compound & space group & system & theory & remark & result \\
\hline
IrGe4 & P3121 & -3% biaxial strain in the (0001) plane & HISS & - & volume 16.4 Å^3/atom \\
rhombohedral TlHF₂ & R3̄m & - & PBEsol & doubtful; without LO-TO splitting & highest optical phonon frequency at Γ 1680 cm⁻¹ \\
orthorhombic Cd₃PbSeTe₃ & Pmm2 & - & B3LYP & - & theoretical E_gap 2.08 eV \\
HfPt2Se4Te2 & Cm & -2% biaxial strain in the (001) plane & rev-vdW-DF2 & - & DOS within ~0.2 eV of EF 0.275 states/eV per atom; strain energy 6.665 meV atom⁻¹; average in-plane stress (tensile positive) -2.163 GPa \\
triclinic C₁₆H₁₀O₄S₁₀ & P1̄ & at 1 GPa & HSE06+D3(BJ) & doubtful: the cell isn't fully relaxed & theoretical smallest direct gap 1.438 eV \\
RuAl2 & Fddd & -1% biaxial strain in the (001) plane & optB86b-vdW & doubtful: the gap is so narrow that the bands may be crossed or inverted & theoretical smallest direct gap 1.213 eV \\
orthorhombic BNH₅Br & Cmc2₁ & - & HSE06+BSE & - & optical transition energy (median) 8.376 eV \\
monoclinic AuAg₄CuSn₄ intermetallic & Pm & at 4 GPa & PBEsol & - & maximum first-shell Sn–neighbour separation r_max 3.216 Å; dilatation ΔV/V -4.311 % \\